Computed values

crystal	symmetry	functional	remark	formation energy [eV/atom]
antiperovskite InNi3C	-	HSE06	-	-0.1
Nb4Rh4SbP3	P-43m	optB88-vdW	-	-0.3
ThCa2S4	Cmmm	r²SCAN	-	-2.3
NiIrV	P6_3/mmc	LDA	doubtful: it includes the strain energy of another functional's geometry	-0.3
AgScF4	P4/mmm	PBEsol	-	-2.9
TlLi2AsS4	I-42m	PBEsol	-	-0.6
In2Cd4ZnS8	I-4m2	r²SCAN	-	-0.8
Pt2Ti2S7Te	Cm	r²SCAN+D3(BJ)	-	-1.0
MoRuTi2N4	P-6m2	PET-OMAD-S (machine-learned potential)	-	-0.9
Zn3PtY3Si2	P-62m	vdW-DF-cx	doubtful: it includes the strain energy of another functional's geometry	-0.8
SrLi2	P6/mmm	LDA	-	0.0
Ag3K3Sb2	R-3m	PET-OMat-S (machine-learned potential)	-	-0.3
NiCuMo2	Pmm2	PBEsol	-	0.1
Ru3CN2	Amm2	vdW-DF2	-	0.6
Na4ZnAsP	R3m	SCAN	doubtful: it includes the strain energy of another functional's geometry	-0.5
Mg3ZnSeTe3	Cm	PET-OMat-S (machine-learned potential)	-	-0.8